Calculated properties

Within LDA, neutral phosphorus on the aluminum site (P_Al) (3-fold site) in Al2NP [R3m] (periodic cell with 28 atoms) (remark: doubtful) is found to have a net spin moment of the cell of 0.173 μB and a largest spin moment on one atom of 0.035 μB.

Vanadium at the titanium position in rutile TiO2 (1 of 8 replaced) was studied in AM05 (remark: doubtful), where its net spin moment of the cell equals 0.999 μB.

Within r²SCAN, a neutral vacancy on the gallium sublattice (V_Ga) in a sheet of InGaSe2 (periodic cell with 48 atoms) (remark: doubtful) is found to have a net spin moment of the cell of 1 μB.

A neutral vacancy on the lead sublattice (V_Pb) (site 2 of 3) in PbSiC2 [P3m1] (periodic cell with 36 atoms) was studied in GGA-PBE (remark: doubtful: the moment doesn't fit the electron count, so bands are partly filled on this k-mesh), where its net spin moment of the cell equals 2.25 μB and its largest spin moment on one atom equals 0.530 μB.

Antimony at the selenium position (Sb_Se) (site 3 of 3) in Cd2SeTe [Cm] (dopant: Sb, 16.7%) was studied in LDA (remark: doubtful), where its net spin moment of the cell equals 0.000 μB and its largest spin moment on one atom equals 0.000 μB.

F substituting for O (site 4 of 5) in AlPb2TaO6 [Pmm2] (8.33% F) was studied in GGA-PBE (remark: doubtful), where its net spin moment of the cell equals 0.122 μB and its largest spin moment on one atom equals 0.049 μB.

Within PBE0, a neutral vacancy on the gallium sublattice (V_Ga) (site 3 of 4) in Ga2AlAsSb2 [Cm] (periodic cell with 36 atoms) is found to have a net spin moment of the cell of 1 μB and a largest spin moment on one atom of 0.132 μB.

A neutral interstitial copper atom (Cu_i) in CaCN2 [R-3m] (periodic cell with 52 atoms) was studied in r²SCAN+rVV10, where its net spin moment of the cell equals 1 μB and its largest spin moment on one atom equals 0.038 μB.

Within GGA-PBEsol, mercury at the aluminum position (Hg_Al) in AlBN2 [Pmc2_1] (dopant: Hg, 25%) (remark: doubtful: the moment doesn't fit the electron count, so bands are partly filled on this k-mesh) is found to have a net spin moment of the cell of 0.787 μB and a largest spin moment on one atom of 0.148 μB.

Neutral silicon on the phosphorus site (Si_P) in chalcopyrite MgSiP2 (periodic cell with 32 atoms) was studied in GGA-PBE, where its net spin moment of the cell equals 0.999 μB and its largest spin moment on one atom equals 0.191 μB.

Bi substituting for Si in willemite-II Si3N4 [I-43d] (1 in 12) was studied in LDA (remark: doubtful: the moment doesn't fit the electron count, so bands are partly filled on this k-mesh), where its net spin moment of the cell equals 0.849 μB and its largest spin moment on one atom equals 0.167 μB.

Bismuth at the hafnium position (Bi_Hf) in m-HfO2 (1 of 8 replaced) was studied in GGA-PBE, where its net spin moment of the cell equals 1 μB and its largest spin moment on one atom equals 0.118 μB.

Tin at the indium position (Sn_In) in H2InCrO4 [Pm] (1 of 4 replaced) was studied in GGA-PBE (remark: doubtful: the moment doesn't fit the electron count, so bands are partly filled on this k-mesh), where its net spin moment of the cell equals 11.67 μB and its largest spin moment on one atom equals 2.830 μB.

A neutral vacancy on the germanium sublattice (V_Ge) in FeSi-type CoGe (periodic cell with 32 atoms) was studied in LDA (remark: doubtful: the moment doesn't fit the electron count, so bands are partly filled on this k-mesh), where its net spin moment of the cell equals 2.671 μB and its largest spin moment on one atom equals 0.293 μB.

Within HSE06, lead at the indium position (Pb_In) (site 3 of 3) in In3GaAlP5 [R3m] (dopant: Pb, 11.1%) (remark: doubtful) is found to have a net spin moment of the cell of 0.500 μB and a largest spin moment on one atom of 0.067 μB.

V substituting for Sn (site 2 of 2) in SnC [P63mc] (under +0.8% of biaxial strain in the (0001) plane, 6.25% V) was studied in GGA-PBE, where its net spin moment of the cell equals 1 μB and its largest spin moment on one atom equals 1.108 μB.

Within WC, selenium at the phosphorus position (Se_P) in Al4PAs3 [R3m] (1 of 4 replaced) (remark: doubtful) is found to have a net spin moment of the cell of 0.256 μB and a largest spin moment on one atom of 0.008 μB.

Within r²SCAN+rVV10, a neutral vacancy on the tungsten sublattice (V_W) (site 3 of 4) in W4Se7Te [P3m1] (periodic cell with 36 atoms) (remark: doubtful: the moment doesn't fit the electron count, so bands are partly filled on this k-mesh) is found to have a net spin moment of the cell of 0.716 μB and a largest spin moment on one atom of 0.062 μB.

A neutral P-on-Ga antisite (site 5 of 5) in Ga5PAs4 [Cm] (30-atom cell) was studied in PBE+D3(BJ), where its net spin moment of the cell equals 0.001 μB and its largest spin moment on one atom equals 0.000 μB.

Bi substituting for Ge in GeSiO4 [Cmmm] (1 in 4) was studied in GGA-PBEsol (remark: doubtful), where its net spin moment of the cell equals 0.372 μB and its largest spin moment on one atom equals 0.095 μB.

F substituting for O (next to 2 Ta) in YTaO4 [P21] (12.5% F) was studied in GGA-PBEsol, where its net spin moment of the cell equals 1 μB.

Within LDA, nitrogen at the oxygen position (N_O) (site 3 of 3) in Ta2O5 [Cmmm] (dopant: N, 10%) is found to have a net spin moment of the cell of 1 μB.

V substituting for W in SrWO4 [I41/amd] (25% V) was studied in PBEsol+U, where its net spin moment of the cell equals 1 μB and its largest spin moment on one atom equals 0.258 μB.

Al substituting for Si (site 1 of 2) in 4H-SiC [P63mc] (under +1% of biaxial strain in the (0001) plane, 1 in 16) was studied in GGA-PBEsol (remark: doubtful), where its net spin moment of the cell equals 0.069 μB and its largest spin moment on one atom equals 0.006 μB.

Within GGA-PBE, a neutral vacancy on the barium sublattice (V_Ba) in Ruddlesden-Popper Ba2ZrO4 (periodic cell with 35 atoms) is found to have a net spin moment of the cell of 2 μB and a largest spin moment on one atom of 0.224 μB.

Within GGA-PBEsol, a neutral vacancy on the indium sublattice (V_In) (site 1 of 4) in In4AlSb5 [Cm] (periodic cell with 30 atoms) (remark: doubtful: the moment doesn't fit the electron count, so bands are partly filled on this k-mesh) is found to have a net spin moment of the cell of 0.897 μB and a largest spin moment on one atom of 0.051 μB.

Within GGA-PBEsol, a neutral vacancy on the iron sublattice (V_Fe) in FePO3 [R3m] (periodic cell with 40 atoms) is found to have a net spin moment of the cell of 4 μB and a largest spin moment on one atom of 3.735 μB.

C substituting for N (site 2 of 8) in Sn3GeSi2N8 [Pm] (12.5% C) was studied in HSE06 (remark: doubtful), where its net spin moment of the cell equals 0.200 μB and its largest spin moment on one atom equals 0.107 μB.

A neutral Te-on-Bi antisite in a sheet of Bi2Sb2SeTe5 (20-atom cell) was studied in HSE06 (remark: doubtful), where its net spin moment of the cell equals 0.500 μB and its largest spin moment on one atom equals 0.145 μB.

Within vdW-DF-C09, P substituting for S in MgCdSSe [R3m] (1 in 7) is found to have a net spin moment of the cell of 1 μB and a largest spin moment on one atom of 0.516 μB.

Niobium at the zirconium position (Nb_Zr) in ferroelectric orthorhombic ZrO2 (1 of 8 replaced) was studied in LDA, where its net spin moment of the cell equals 1 μB and its largest spin moment on one atom equals 0.583 μB.

Phosphorus at the oxygen position (P_O) (site 3 of 8) in CdZn3O4 [P3m1] (1 of 24 replaced) was studied in GGA-PBE, where its net spin moment of the cell equals 1.081 μB and its largest spin moment on one atom equals 0.272 μB.